First-principles data

Formula  Space group  System  Theory  Remark  (1+/0) CTL above the VBM [eV]  (1+/0) CTL below the CBM [eV]
β-Ga2O3  C2/m  K in an interstitial position (K_i)  HSE06 + a hydrogenic model with r²SCAN's band mass  a lower state may be missing; the host's gap may be too narrow; this method missed its lab check  4.19  0.03
In4AsP3  P-43m  B in an interstitial position (B_i), ordered alloy  HSE06 + a hydrogenic model with r²SCAN's band mass  a lower state may be missing; this method missed its lab check  1.15  0.00